{"compound": "MgCdZn₂S₄", "space_group": "P4̄2m", "system": "biaxial ε_∥ = -1%, (001) plane", "method": "DD-r2SCANH", "computed VBM–CBM gap [eV]": 3.81}
{"compound": "barium aluminum niobate", "space_group": "Fm3̄m", "method": "DFT-HSE06", "V/N [Å^3/atom]": 12.6}
{"compound": "InGaSeTe", "space_group": "P3m1", "system": "biaxial ε_∥ = -1.5%, (0001) plane", "method": "MACE-MPA-0+D3(BJ) (machine-learned potential)", "lowest Γ-point phonon frequency excluding acoustic modes (imaginary reported as negative) [cm-1]": 17.03}
{"compound": "Sn3Ge8Pb", "space_group": "P3m1", "system": "-2.25% biaxial strain in the (11-20) plane", "method": "GFN1-xTB (tight binding)", "V/N [Å^3/atom]": 27.0}
{"compound": "Cs₅AuO₂Te", "space_group": "P4/mmm", "method": "SevenNet-l3i5 (machine-learned potential)", "formation enthalpy [eV per atom]": -1.04}
{"compound": "CaCdBi", "space_group": "I4/mmm", "method": "DFT-PBEsol", "remark": "without LO-TO splitting", "top zone-centre optical mode [cm-1]": 179}
{"compound": "Ni₃AuIn₄", "space_group": "Im3̄m", "method": "MACE-MPA-0 (machine-learned potential)", "formation enthalpy [eV per atom]": -0.02}
{"compound": "Mo3Rh2Ni", "space_group": "P-6m2", "method": "DFT-PBEsol", "density of states N(E) averaged over approximately E_F ± 0.2 eV [states/eV per atom]": 0.927}
{"compound": "SrOs₂O₆", "space_group": "P3̄1m", "system": "biaxial ε_∥ = +0.5%, (0001) plane", "method": "DFT-PBEsol", "V/N [Å^3/atom]": 13.8}
{"compound": "Cs₂Al₂As₂S", "space_group": "C2/m", "system": "lattice fixed to that of Cs₂Al₂P₂S", "method": "DFT-r2SCAN", "remark": "without LO-TO splitting", "top zone-centre optical mode [cm-1]": 433}
{"compound": "LaRuAsO", "space_group": "P4/nmm", "method": "DFT (LDA)", "formation enthalpy [eV per atom]": -2.07}
{"compound": "MgZnPt₂O₆", "space_group": "R3", "method": "DFT-PBEsol", "remark": "doubtful", "mean high-frequency relative permittivity": 9.849, "directionally averaged long-wavelength refractive index": 3.138}
{"compound": "Sc3Ga2N5", "space_group": "R-3m", "method": "DFT-r2SCAN", "V/N [Å^3/atom]": 10.6}
{"compound": "V4Au", "space_group": "I4/m", "method": "r2SCAN+SOC", "density of states N(E) averaged over approximately E_F ± 0.2 eV [states/eV per atom]": 1.011}
{"compound": "Ni₅Sn", "space_group": "Cmmm", "method": "DFT-PBEsol", "polycrystalline longitudinal sound velocity [km/s]": 5.558, "S-wave velocity of the polycrystalline material [km/s]": 2.757, "Debye temperature derived from elastic moduli [K]": 405.4}
{"compound": "CsRbK₂O₄", "space_group": "C2", "method": "DFT-PBEsol", "V/N [Å^3/atom]": 21.1}
{"compound": "CaGa2Sb2O7", "space_group": "R32", "method": "DFT-HSE06", "theoretical density [g cm⁻³]": 4.614, "average nearest-neighbor distance [Å]": 1.907, "unit cell dimension a [Å]": 5.348, "c [Å]": 23.32, "⟨d_NN⟩ (Sb site, 3-fold coordination) [Å]": 1.963}
{"compound": "Zr₆PdSb", "space_group": "Pm3̄", "method": "DFT-HSE06", "remark": "doubtful: it includes the strain energy of another functional's geometry", "formation enthalpy [eV per atom]": -0.42}
{"compound": "RhNi₂Sn", "space_group": "P4/mmm", "method": "DFT-r2SCAN", "unit cell dimension a [Å]": 3.765, "c [Å]": 3.832, "theoretical density [g cm⁻³]": 10.37, "average nearest-neighbor distance [Å]": 2.662}
{"compound": "ZrSn₃O₈", "space_group": "I4̄2m", "method": "DFT-r2SCAN", "remark": "doubtful: the cell and its end members may not have kept one structure", "ΔE_mix vs. P42/nmc ZrO₂ and P42/nmc SnO₂ [meV atom⁻¹]": -6.730}
{"compound": "Fr₂Na₃Cl₅", "space_group": "C2/m", "method": "DFT-r2SCAN", "formation enthalpy [eV per atom]": -2.09}
{"compound": "TaFeIr₂", "space_group": "I4̄m2", "method": "DFT-r2SCAN", "remark": "not the ground state", "V/N [Å^3/atom]": 14.6}
{"compound": "TiAl₂Si", "space_group": "I4̄m2", "system": "lattice fixed to that of ZrAl₂Si", "method": "DFT-HSE06", "computed VBM–CBM gap [eV]": 0.00}
{"compound": "Hf₂Ru", "space_group": "P4/mmm", "method": "GAM", "remark": "without LO-TO splitting", "top zone-centre optical mode [cm-1]": 204}